compound	case	method	remark	result
hydroxylated bixbyite In2O3(111), with 3.4 bridging OH per nm²	etch step *In + *OH + HF(g) + H2O(g) → *In-F + H2O(g) + H2O(g) (HF turning OH into H2O, with H2O as the proton's relay), 1.78 nm² cell	HSE06-D3(BJ)//r2SCAN+rVV10	not checked against measurements	co-adsorption energy of both molecules before reaction (negative if bound) -1.69 eV; reaction energy (from the separated reactants to the separated products) -0.38 eV; reaction energy (from the separated reactants to the adsorbed products, before desorption) -2.24 eV
β-Si3N4(0001) with 6.0 NH2 and 6.0 NH per nm²	reaction N-Ta(NMe2)4* + NH3 + NH3 → N-Ta(NH2)(NMe2)3* + HNMe2 + NH3 (co-reactant's ligand exchange; following N-H* + Ta(NMe2)5 → N-Ta(NMe2)4* + HNMe2; the grafted Ta is bonded to one NH of the surface), 1.50 nm² cell	HSE06-D3(BJ)//r2SCAN+rVV10 with a ωB97M-V cluster correction	not checked against measurements	co-adsorption energy of both molecules before reaction (negative if bound) -0.43 eV; reaction energy (from the separated reactants to the separated products) -0.10 eV; reaction energy (from the separated reactants to the adsorbed products, before desorption) -0.76 eV; desorption energy of both gaseous products 0.66 eV
α-quartz SiO2(0001) with 9.7 geminal silanols per nm²	etch step (*O)2SiF(OH) + HF(g) + H2O(g) → (*O)2SiF2 + H2O(g) + H2O(g) (HF replacing OH, with H2O as the proton's relay), 1.44 nm² cell	rev-vdW-DF2//r2SCAN+rVV10	not checked against measurements	co-adsorption energy of both molecules before reaction (negative if bound) -1.03 eV; reaction energy (from the separated reactants to the separated products) 0.12 eV; reaction energy (from the separated reactants to the adsorbed products, before desorption) -0.95 eV; desorption energy of both gaseous products 1.07 eV
hydrogen-terminated germanium (110) with one Ge-H bond per top-layer atom	etch step (*Ge)(*GeH)2GeF + HF(g) + NH3(g) → (*GeH)2GeF2 + *GeH + NH3(g) (HF breaking the Ge-Ge back bond, with NH3 as the proton's relay), simulation cell of 1.36 nm²	r2SCAN+rVV10	not checked against measurements	co-adsorption energy of both molecules before reaction (negative if bound) -1.08 eV; reaction energy (from the separated reactants to the separated products) -0.05 eV; reaction energy (from the separated reactants to the adsorbed products, before desorption) -0.33 eV; desorption energy of the gaseous product 0.28 eV